Calculated properties

YCuTe2 (space group P3m1) was studied in r²SCAN+rVV10, where its V/N equals 28 A^3/atom.
Within r2SCAN, CaMg2TeO6 (space group R3) is found to have a static dielectric constant of 10.
Within r2SCAN, Hg2GeS4 (space group I-4) is found to have a ΔEf of -0.3 eV per atom.
KNO (space group C2/m) was studied in the Bethe-Salpeter equation (on r²SCAN's bands), where its BSE binding energy of the lowest singlet exciton equals 2.489 eV and its singlet–triplet energy gap ΔEST equals 1103.5 meV.